Computed values

## LaPtSn (P-6m2), -3.6% biaxial strain in the (11-20) plane
DFT-HSE06 results
remark: without LO-TO splitting
highest Γ-point phonon frequency: 181 cm^-1